Simulation summary

compound	symmetry	case	functional	remark	average DOS within approximately ±0.2 eV of the Fermi level [states/eV per atom]
SrNiSi2(10-10) slab	R-3m, rhombohedral	film thickness 4.5 Å	DFT-r2SCAN	doubtful	0.487